At the r2SCAN+rVV10 level, Zr3N (No. 182) (in the Zr3O lattice) (remark: doubtful: the average over energy may be far from the value at the Fermi level itself, and can even change the other way) shows a density of electronic states g(E) within roughly 0.2 eV on either side of the Fermi level of 0.582 states/eV per atom.
According to r2SCAN meta-GGA, Mg3Y3PtCu2 (No. 189) has a density of electronic states g(E) within roughly 0.2 eV on either side of the Fermi level of 0.948 states/eV per atom.
At the r2SCAN meta-GGA level, ordered Hf0.5Zr0.5NiSi2 (No. 99) (under 6 GPa pressure) shows a density of electronic states g(E) within roughly 0.2 eV on either side of the Fermi level of 0.564 states/eV per atom.
According to HSE06 hybrid DFT, Ta3W (No. 71) (shear strain of +5.4% between the [100] and [010] directions) has a density of electronic states g(E) within roughly 0.2 eV on either side of the Fermi level of 0.755 states/eV per atom, an average Fermi velocity of 5.484 10⁵ m/s, a strain energy per atom of 10.21 meV/atom and a shear stress τ of 3.295 GPa.
At the PBEsol+D3 level, CaPb2 (No. 166) shows a density of electronic states g(E) within roughly 0.2 eV on either side of the Fermi level of 0.225 states/eV per atom and an average Fermi velocity of 5.215 10⁵ m/s.
At the r2SCAN meta-GGA level, HfN (hafnium nitride) (No. 189) ((0001) plane strained biaxially by -1.5%) (remark: doubtful: the average over energy may be far from the value at the Fermi level itself, and can even change the other way) shows a density of electronic states g(E) within roughly 0.2 eV on either side of the Fermi level of 0.478 states/eV per atom.
According to DFT (PBEsol), CaAgBi (No. 187) has a density of electronic states g(E) within roughly 0.2 eV on either side of the Fermi level of 0.309 states/eV per atom.
According to HSE06 hybrid DFT, ordered NiWSi1.5Ge0.5 (No. 99) (shear strain of +3% between the [100] and [001] directions) has a density of electronic states g(E) within roughly 0.2 eV on either side of the Fermi level of 0.552 states/eV per atom, a strain energy per atom of 1.275 meV/atom and a shear stress τ of 0.643 GPa.
According to r2SCAN meta-GGA, Y2Cu2Se (No. 187) (in the Y2Cu2Te lattice) has a density of electronic states g(E) within roughly 0.2 eV on either side of the Fermi level of 0.560 states/eV per atom.
According to HSE06 hybrid DFT, Rh2Cu7 (P-31m) has a density of electronic states g(E) within roughly 0.2 eV on either side of the Fermi level of 0.262 states/eV per atom.
At the DFT-LDA level, Co3NiCu2 (No. 99) shows a density of electronic states g(E) within roughly 0.2 eV on either side of the Fermi level of 1.015 states/eV per atom, a spin polarisation near the Fermi level of -62.81 % and a largest local spin magnetic moment μ_spin of 1.535 Bohr magnetons.
According to OFR2, TcCuF6 (R-3) (+0.75% biaxial strain in the (0001) plane) (remark: doubtful: the average over energy may be far from the value at the Fermi level itself, and can even change the other way) has a density of electronic states g(E) within roughly 0.2 eV on either side of the Fermi level of 1.498 states/eV per atom.